DFT results

With DFT (r2SCAN), we obtain for Li8GeO6 [R-3, rhombohedral] a calculated minimum direct band gap of 5.09 eV.
Calculations on TlGa4AsP4 [P1] with hybrid DFT (HSE06) yield a calculated minimum direct band gap of 1.81 eV.